Computed values

compound & symmetry & case & functional & remark & result \\
\hline
(1 0 0) TaAuAl surface & #129 & d_slab = 8.5 Å & PET-OMat-S (machine-learned potential) & - & surface energy 1.75 J/m2 \\
BaSrMgPd & #160 & neutral hydrogen interstitial defect (H_i), 28 atoms per supercell, pure elements as reference & revTPSS & doubtful: it includes the strain energy of another functional's geometry & defect formation energy -0.55 eV \\
TiTaCN & R3m & (11-20) surface, 4.6 Å film & GGA-PBEsol & - & work function 3.95 eV \\
MgSc4Zr & P4/mmm & - & GGA-PBEsol & without LO-TO splitting & top optical phonon 240 cm-1 \\
SrAuZnGa2 & #119 & neutral gallium vacancy defect (Vac_Ga), 25 atoms per supercell, pure elements as reference & GGA-PBEsol & - & defect formation energy 1.18 eV \\
CaSn2 & #166 & - & r²SCAN & - & density of states within about 0.4 eV of the Fermi level 0.191 states/eV per atom \\
hexagonal vanadium diboride & - & neutral boron vacancy defect (Va_B), 24-atom supercell, B-rich conditions & rSCAN & doubtful: it includes the strain energy of another functional's geometry & defect formation energy 0.96 eV \\
KSmS2 & #166 & - & LDA+U & - & density of states within about 0.2 eV of the Fermi level 1.048 states/eV per atom; mean Fermi velocity 1.267 10⁵ m/s; spin polarisation near the Fermi level 79.29 %; largest spin moment on one atom 5.259 μB \\
(0 1 0) Au3Cu2In surface & #65 & d_slab = 12.9 Å & GGA-PBEsol & - & surface energy 0.93 J/m2 \\
La2PdNiCu & #11 & - & HSE & - & calculated band gap 0.00 eV \\
(1 1 0) Hf5RuRh4 surface & #123 & d_slab = 9.3 Å & DFT-LDA & - & work function 3.94 eV \\
HfGeSe & #129 & chlorine atom occupying a selenium lattice site (Cl_Se), 1 in every 16 substituted & HSE & - & calculated gap between filled and empty levels 0.000 eV \\
ErTl & Pm-3m & - & GGA-PBEsol & - & net moment 1.21 μB/atom \\
Zr2Si (dizirconium silicide) & #140 & palladium atom occupying a silicon lattice site (Pd_Si), 1 in every 8 substituted & r2SCAN+rVV10 & - & density of states within about 0.4 eV of the Fermi level 0.654 states/eV per atom \\
Sc3HfPd4 & #166 & tungsten atom occupying a hafnium lattice site (W_Hf), 1 in every 4 substituted & GGA-PBEsol & - & density of states within about 0.4 eV of the Fermi level 0.793 states/eV per atom \\
La6Sb2AsTe3 & #2 & potassium atom occupying a lanthanum lattice site (K_La) (next to 2 As, 1 Sb and 3 Te), 1 in every 18 substituted & PET-MAD-S 1.6 (machine-learned potential) & - & substitution energy 1.02 eV \\